Simulation summary

melt-quenched amorphous In0.16Ge0.18Se0.37S0.29 / r²SCAN+rVV10 (remark: a learned potential made the glass) / material density: 4.179 g/cm^3 / elastic modulus (E): 22.427 GPa / mean coordination number ⟨r⟩: 2.970 / mean bond length: 2.462 Å / formation energy per atom (E_form): -0.351 eV/atom